{"compound": "LiLa2TaO6 (lithium lanthanum tantalum oxide)", "space_group": "R-3", "system": "(11-20) surface, slab thickness = 11.3 Å", "method": "HISS+SOC", "remark": "doubtful: it includes the strain energy of another functional's geometry", "surface energy [J/m²]": 0.9}